Simulation summary

Compound & Space group & Case & Functional & Remark & Result & measured \\
\hline
Al$_{4}$NP$_{2}$As & Pmm2 & uniaxially strained by +1% along [001], zero transverse strain & DFT-PBEsol & doubtful & mean high-frequency relative permittivity 9.257; long-wavelength index of refraction (isotropic average) 3.042 & - \\
Sn2Zn2S2TeSe & Pm & - & hybrid DFT (HSE06) & - & calculated electronic band gap 1.32 eV & - \\
Ta$_{3}$Ru & Cmcm & - & hybrid DFT (HSE06) & - & volume per atom 16.7 Å³/atom & - \\
LiAlC & F$\bar{4}$3m & - & TM & - & ΔH$_{f}$ -0.15 eV/atom & - \\
CdIrF6 & R-3 & - & DFT-PBEsol & - & average nearest-neighbor distance ⟨d$_{NN}$⟩ 1.976 Å; c lattice constant 14.55 Å; average distance from the Cd site to its 6 nearest neighbors 2.231 Å & - \\
ordered AlP$_{0.5}$As$_{0.5}$ & P$\bar{4}$m2 & P = 8 GPa & MS0 & - & volume per atom 20.1 Å³/atom & - \\
antifluorite Na2Se & Fm-3m & - & DFT-PBEsol & - & bulk modulus B 25 GPa & - \\
ZrS$_{3}$ (zirconium trisulfide) & P2$_{1}$/m & - & HSE06+D3 & without LO-TO splitting & highest optical phonon frequency at Γ 560 cm⁻¹ & highest zone-centre phonon = 529 cm⁻¹ (298 K, Ag mode, Raman) \\
ordered Ba$_{0.5}$Sr$_{0.25}$Ca$_{0.25}$ & Pmmm & - & DFT-PBEsol & - & ν$_{VRH}$ 0.233; longitudinal wave speed c$_{L}$ in a polycrystal 2.551 km/s; polycrystalline transverse sound velocity 1.505 km/s; Θ$_{D}$ (elastic) 133.8 K & - \\
Ba$_{2}$SrMgAg$_{2}$ & I4/mmm & - & hybrid DFT (HSE06) & - & calculated electronic band gap 0.00 eV & - \\
Ba$_{2}$NiCd & R3m & - & hybrid DFT (HSE06) & - & ΔH$_{f}$ -0.09 eV/atom & - \\
Sr$_{3}$VPO$_{8}$ & R3m & P = 2.5 GPa & PBE0 & - & calculated minimum direct energy gap 6.540 eV & - \\